Simulation summary

When triclinic In2SiS3 in P-1, triclinic is calculated with r2SCAN+rVV10, the hole mass (at 21° from [1−1−1]) is 0.46 m_e, the hole mass (at 12° from [11−1]) is 0.68 m_e and the hole mass (at 24° from [111]) is 2.5 m_e.
When monoclinic La5Ga in C2/m, monoclinic is calculated with r²SCAN, the resistivity times mean free path along worst axis is 24.5 ×10⁻¹⁶ Ω m² and the spin polarisation of current is 4 %.
We ran r²SCAN on Ce3ON2 in Immm and found that its electrons per atom (filled shells, N 2p) is 3.9 and its band centre from the Fermi level (filled shells, N 2p) is -3.11 eV.
When monoclinic Zr4CO in P2/m, monoclinic is calculated with r²SCAN, the volume is 17 Å³ per atom.